α-cristobalite SiO2(101) with 4.9 single silanols per nm², band of the rock of CH3 bonded to N (mixed with the antisymmetric deformation of CH3 bonded to N; the highest in wavenumber of 3 such; 3 modes per cell) at the reacting site after the step Zn-O-H* + Hf(NMe2)4 → Zn-O-Hf(NMe2)3* + HNMe2 (earlier: ZnMe2 binds at O-H and loses Me as CH4, then H2O replaces the grafted group's Me with OH, releasing CH4), 1.6 nm² cell; DFT-PBEsol (remark: not checked against measurements; the product may have lower forms); integrated IR absorption intensity per cell, polarised along the surface normal 24 km/mol
otherwise H-saturated Si(110) surface, band of the rock of GeH3 bonded to Ge (2 modes per cell) at the reacting site after the step GeH4(g) → GeH3* + H* (at two bonded surface atoms (bare Ge and bare Ge)), 1.3 nm² supercell; DFT-PBEsol (remark: not checked against measurements; the product may have lower forms; rough, from few k-points); IR intensity per cell summed over both in-plane directions 2.2 km/mol
β-Si3N4(0001) with 6.0 NH2/nm² and 6.0 NH/nm², band of the rock of CH3 bonded to C (mixed with the rock of CH2 bonded to C and N; the lower in wavenumber of 2 such; one mode per cell) at the reacting site before the step N-Hf(NH2)(NEtMe)2* + NH3 → N-Hf(NH2)2(NEtMe)* + HNEtMe (earlier: Hf(NEtMe)4 binds at N-H and loses NEtMe as HNEtMe, then NH3 replaces the grafted group's NEtMe with NH2, releasing HNEtMe), 1.5 nm² supercell; DFT-PBEsol (remark: not checked against measurements; rough, from few k-points); IR intensity per cell summed over both in-plane directions 0.1 km/mol